DFT results

compound; space group; system; theory; remark; result
ordered W₀.₅Mo₀.₅Ge₂; -; (110) thin film, about 9 Å thick, with Ta for the outermost Mo; optB88-vdW; -; density of states within about 0.2 eV of the Fermi level 0.679 states/eV per atom
CoPt2Ni2; R3m; (11-20) surface, 6.6 Å film; r²SCAN; -; "density of states within about 0.2 eV of the Fermi level 0.718 states/eV per atom; spin polarisation near the Fermi level -53.97 %; largest spin moment on one atom 2.202 μB"
Ag₄Al₃; I4mm; lead at the aluminum position (site 1 of 3), 1 in 15; r2SCAN+SOC; -; density of states within about 0.4 eV of the Fermi level 0.324 states/eV per atom
MgScPtCu; F-43m; Pd substituting for Pt, 1 in 8; r2SCAN+rVV10; -; substitution energy 0.78 eV
Be₆Hg₂MgZn₃Te₁₂; Cm; -; r²SCAN; -; "hole mass (harmonic mean over directions) 0.465 m_e; energy of mixing from Be3HgZn2Te6 and Be3HgMg2Te6 in the P3m1 structure 2.588 meV/atom"
Sc6ON4; C2/m; -; GGA-PBEsol; -; bulk modulus 173 GPa
RbNaHg2Br6; R-3; (11-20) surface, 10.7 Å film; HSE12s+SOC; doubtful: it includes the strain energy of another functional's geometry; surface energy 0.02 J/m²
SbP₅; P2₁/m; -; PBEsol+D3(BJ); -; density of states within about 0.4 eV of the Fermi level 0.132 states/eV per atom
MnAu₂; Pnma; neutral missing manganese atom, 24-atom cell; GGA-PBEsol; -; "density of states within about 0.4 eV of the Fermi level 0.507 states/eV per atom; spin polarisation near the Fermi level -3.54 %; net spin moment of the cell 4.205 μB; largest spin moment on one atom 4.011 μB"
Co₂GaGe; Fm-3m; -; HSE12s; -; net magnetic moment 0.55 μB per atom
Ca₂Pd₆Si; R-3m; -; GGA-PBEsol; without LO-TO splitting; highest zone-center phonon frequency 428 cm⁻¹
LaCu₂SnSb; -; (110) thin film, about 9 Å thick ({100} on the underlying tetragonal axes), with Au for the outermost Cu; GGA-PBEsol; -; density of states within about 0.2 eV of the Fermi level 0.450 states/eV per atom